crystal	system	theory	remark	result
reduced-density amorphous InGaZnO4 (ρ = 5.53 g cm⁻³)	O atom (bonded to 3 In and 1 Zn at 2.01 to 2.42 Å), no defects, quench #8	LAK on r2SCAN geometries	such values missed their lab check; a learned potential made the glass	C_Q(¹⁷O) -1.78 MHz
amorphous oxide of In and Zn in the atomic ratio 1:2	O atom (bonded to 2 In and 2 Zn at 1.95 to 2.31 Å), no defects, quench #1	DFT (r2SCAN)	such values missed their lab check; a learned potential made the glass; the sign means little, as η is near 1	C_Q(¹⁷O) 2.37 MHz; asymmetry parameter η of the electric field gradient tensor 0.96
amorphous InGaZnO_x (In/Ga/Zn molar ratio 1/4/1)	O atom (bonded to 2 In and 1 Ga; 3.64 Å from the defect) at interstitial H (charge -1; as H on metal; nearest metals Ga at 1.5 Å, Zn at 1.7 Å, Ga at 2.9 Å, Ga at 3.3 Å and Ga at 3.4 Å)	LAK on r2SCAN geometries	such values missed their lab check; a learned potential made the glass; usually not the lowest form at this charge	C_Q(¹⁷O) 4.30 MHz
amorphous InGaZnO_x (In/Ga/Zn molar ratio 2/2/1)	O atom (bonded to 2 Ga; 3.29 Å from the defect) at interstitial H (charge +1; as a hydroxyl; nearest metals Ga at 2.5 Å, Ga at 2.5 Å, In at 2.6 Å, Ga at 2.7 Å and In at 3.1 Å)	DFT (r2SCAN)	such values missed their lab check; a learned potential made the glass	C_Q(¹⁷O) -5.78 MHz; asymmetry parameter η of the electric field gradient tensor 0.72